YTaON2 (Cc)
functional: r2SCAN
maximum sound velocity over all directions: 7.00 km s⁻¹